Computed values

CdGeO3 in C2/c; DD-RSH-CAM with spin-orbit coupling; theoretical electronic band gap 4.81 eV
triclinic Y₂Te₅O₁₃ in P1̄; G0W0 with spin-orbit coupling; theoretical electronic band gap 4.89 eV
CdSbO2F in P21/c; DFT-HSE06; theoretical electronic band gap 3.95 eV
monoclinic Sr₆Sn₂O in P2₁/c; r²SCAN+rVV10; theoretical electronic band gap 0.23 eV
tetragonal KLiTe in P4/nmm; r²SCAN+rVV10; theoretical electronic band gap 3.11 eV
monoclinic Na₂PdF₅ in P2₁/c; r²SCAN+rVV10; theoretical electronic band gap 1.29 eV
rhombohedral La₂MgTiO₆ in R3̄; DFT-HSE06; theoretical electronic band gap 4.97 eV
tetragonal Sr₂MgZr₃O₉ in P4/mmm; DFT-HSE06; theoretical electronic band gap 3.54 eV